- Al2Zn3Mg2 in C2/m, monoclinic: DFT (r2SCAN) permittivity at 633 nm (ε1) -29, permittivity at 633 nm (ε2) 32
- RuMg3Er2 in P4/mmm, tetragonal: DFT (r2SCAN) permittivity at 633 nm (ε1) -12, permittivity at 633 nm (ε2) 22
- Y5BSe4 in I4/m, tetragonal: DFT (r2SCAN) permittivity at 633 nm (ε1) 1.8, permittivity at 633 nm (ε2) 6.1
- Zn7Mg2 in R-3m, rhombohedral: DFT (r2SCAN) permittivity at 633 nm (ε1) -18, permittivity at 633 nm (ε2) 28
- VRuIrGa in F-43m: DFT (r2SCAN) permittivity at 633 nm (ε1) 23, permittivity at 633 nm (ε2) 31
- FeMn in Pmmn, orthorhombic: DFT (r2SCAN) permittivity at 633 nm (ε1) -0.71, permittivity at 633 nm (ε2) 26
- ZnRh2Sc2 in Immm, orthorhombic: DFT (r2SCAN) permittivity at 633 nm (ε1) 4.8, permittivity at 633 nm (ε2) 16
- Mg2BaSi2 in I4/mmm, tetragonal: DFT (r2SCAN) permittivity at 633 nm (ε1) 16, permittivity at 633 nm (ε2) 17
- PtPd4W in P2/m, monoclinic: DFT (r2SCAN) permittivity at 633 nm (ε1) -10, permittivity at 633 nm (ε2) 32
- Sn3Pd2Mg8 in Cmmm, orthorhombic: DFT (r2SCAN) permittivity at 633 nm (ε1) -14, permittivity at 633 nm (ε2) 24
- Ag4BaSb3 in P4/mmm, tetragonal: r2SCAN+rVV10 permittivity at 633 nm (ε1) 8.0, permittivity at 633 nm (ε2) 11
- PdRh5Fe2 in I4/mmm, tetragonal: DFT (r2SCAN) permittivity at 633 nm (ε1) -21, permittivity at 633 nm (ε2) 42
- AlCa2Ge2 in P4/mbm, tetragonal: DFT (r2SCAN) permittivity at 633 nm (ε1) 7.4, permittivity at 633 nm (ε2) 21
- Al2Cu2PtRhTi2 in P-4m2, tetragonal: DFT (r2SCAN) permittivity at 633 nm (ε1) -2.0, permittivity at 633 nm (ε2) 21
- YPt9In2 in P4/mmm: DFT (r2SCAN) permittivity at 633 nm (ε1) 2.4, permittivity at 633 nm (ε2) 35
- GaZr5 in Cmmm, orthorhombic: DFT (r2SCAN) permittivity at 633 nm (ε1) -5.4, permittivity at 633 nm (ε2) 23
- Ti8C3N2 in C2/m, monoclinic: DFT (r2SCAN) permittivity at 633 nm (ε1) 1.0, permittivity at 633 nm (ε2) 21
- Co2LaB2 in I4/mmm, tetragonal: DFT (r2SCAN) permittivity at 633 nm (ε1) 2.7, permittivity at 633 nm (ε2) 18
- Ba2NiRuO6 in Fm-3m: r2SCAN+U permittivity at 633 nm (ε1) 10, permittivity at 633 nm (ε2) 5.7
- NbRh2Pt in P4/mmm: DFT (r2SCAN) permittivity at 633 nm (ε1) 6.9, permittivity at 633 nm (ε2) 43
- PtCaSb in P-6m2, hexagonal: DFT (r2SCAN) permittivity at 633 nm (ε1) 2.4, permittivity at 633 nm (ε2) 7.7
- Au7Pt5Sr in Imm2, orthorhombic: DFT (r2SCAN) permittivity at 633 nm (ε1) -5.9, permittivity at 633 nm (ε2) 17
- AlPtCu2 in I-4m2, tetragonal: DFT (r2SCAN) permittivity at 633 nm (ε1) -11, permittivity at 633 nm (ε2) 13
- ZrSc in Pmmn, orthorhombic: DFT (r2SCAN) permittivity at 633 nm (ε1) 0.61, permittivity at 633 nm (ε2) 24
- Zn6Sr2Ba in P6/mmm, hexagonal: DFT (r2SCAN) permittivity at 633 nm (ε1) -12, permittivity at 633 nm (ε2) 8.0
- SnAgAu2 in Pmmn, orthorhombic: DFT (r2SCAN) permittivity at 633 nm (ε1) -15, permittivity at 633 nm (ε2) 27
- Zr5Zn in Cmmm: DFT (r2SCAN) permittivity at 633 nm (ε1) -6.9, permittivity at 633 nm (ε2) 23
- Rh2ScSb in Fm-3m, cubic: DFT (r2SCAN) permittivity at 633 nm (ε1) 8.3, permittivity at 633 nm (ε2) 12
- Bi2RuZr6 in P-62m, hexagonal: DFT (r2SCAN) permittivity at 633 nm (ε1) 1.9, permittivity at 633 nm (ε2) 21
- tantalum diselenide (TaSe2) in P63mc, hexagonal: r2SCAN+rVV10 permittivity at 633 nm (ε1) -0.60, permittivity at 633 nm (ε2) 4.2
- VW6Cr in Cmmm: DFT (r2SCAN) permittivity at 633 nm (ε1) 0.71, permittivity at 633 nm (ε2) 27
- Al2Au4MgLa in R-3m, rhombohedral: DFT (r2SCAN) permittivity at 633 nm (ε1) -9.5, permittivity at 633 nm (ε2) 15